First-principles data

r2SCAN+rVV10 gives the reaction HfCp2Me2 → Hf(C5H5)2Me* + Me* (HfCp2Me2 = bis(cyclopentadienyl)dimethylhafnium) at a full inhibitor layer of pyridine (bound by pyridine → C5H4N* + ½ H2; 4.7 per nm²), less one molecule per cell, on bare W(110) (1.48 nm² cell) (remark: an unconfirmed saddle) a reacting Hf-C distance at the transition state of 3.27 Å and a reacting C-W distance at the transition state of 2.35 Å.